First-principles data

Calculations on Mg2InN in R-3m with GGA-PBEsol yield a bulk modulus B of 65 GPa.
With GGA-PBEsol, we obtain for NaSr2AcTe2Se2 in P2/m a polycrystalline shear modulus in the Voigt-Reuss-Hill approximation of 22.53 GPa, a modulus of elasticity (Hill average) of 56.65 GPa, a frequency of the highest optical mode at Γ in the computed cell of 176.2 1/cm, a ΔE_mix vs. P2/m NaSr2AcTe4 and P2/m NaSr2AcSe4 of 9.509 meV/atom, a Poisson's ratio (Voigt–Reuss–Hill average) of 0.257 and a polycrystalline P-wave velocity of 3.592 km/s.
Calculations on Ti2S3 (titanium(III) sulfide) in Immm with MS-PBEl yield a calculated VBM–CBM gap of 0.00 eV.
With rev-vdW-DF2, we obtain for Sb2Se2Te in R-3m (pressure: 1.5 GPa) (remark: without LO-TO splitting) an ω_max(Γ) of 192 1/cm.
With HSE06+D3, we obtain for hexagonal gallium(II) sulfide (shear strain of +2.25% between the [1-100] and [11-20] directions) (remark: without LO-TO splitting) an ω_max(Γ) of 368 1/cm. Experimentally, unstrained GaS (β, P63/mmc) has a highest zone-centre phonon of 360.7 cm⁻¹ (293 K, A1g, Raman-active modes, Raman scattering).
Calculations on Ti3Au in P4/mmm with PBEsol+DMFT yield a largest local d moment surviving at long times in the paramagnet of 0.231 μ_B, a largest instantaneous d-shell magnetic moment of 1.684 μ_B and a quasiparticle mass enhancement of 1.223.
With mBEEF, we obtain for LiSrCuF6 in P312 a total magnetic moment per atom of 0.22 μB/atom.
Calculations on Ni4Se3O in I-42m with AM05 (remark: doubtful: the cell and its end members may not have kept one structure) yield a ΔE_mix vs. P42/mmc NiO and P42/mmc NiSe of 101.9 meV/atom.
Calculations on Mo3Ir in Pm-3n with r²SCAN yield a unit-cell parameter a of 4.967 angstrom, a mass per unit volume of 13.01 g/cc, an average nearest-neighbour interatomic distance of 2.557 angstrom, a min. Ir–1NN distance of 2.776 angstrom and a longest Ir–neighbour distance in the first coordination sphere of 2.776 angstrom. In the lab, Mo3Ir (Pm-3n) shows a = 4.968 Å (A15).
With r²SCAN, we obtain for TaNb4CN4 in P3m1 a unit-cell parameter a of 2.969 angstrom, a lattice constant c of 14.36 angstrom, a mass per unit volume of 9.402 g/cc and an average nearest-neighbour interatomic distance of 2.220 angstrom.
With MACE-MPA-0+D3(BJ) (machine-learned potential), we obtain for BeNaAgSiSe4 in I-4 (uniaxial strain ∥ [110]: -2.4%) a V/N of 21.7 Å³/atom.
With SG4, we obtain for IrPtSn4 in P4/mmm ((001) biaxial strain, ε = -0.8%) a lowest zone-center optical phonon frequency (negative if imaginary) of 89.95 1/cm.
With GGA-PBEsol, we obtain for CaMn3O6 in R3 a me* of 1.79 m_0.
With GGA-PBEsol, we obtain for pyrite-type palladium diselenide (pressure: 8 GPa) a polycrystalline P-wave velocity of 4.675 km/s, a polycrystalline shear wave velocity of 1.912 km/s and a θD from the mean sound velocity of 245.4 K.
Calculations on Rb2CdZrO4 in I-4 with GGA-PBEsol yield an ε(0) of 9.9.
Calculations on GaAlAsSb in P3m1 with PET-OMAD-S (machine-learned potential) yield a polycrystalline shear modulus in the Voigt-Reuss-Hill approximation of 29.68 GPa, a modulus of elasticity (Hill average) of 75.45 GPa, a C11 of 95.77 GPa, a C12 of 38.14 GPa, a C13 of 27.59 GPa and a C33 of 116.8 GPa.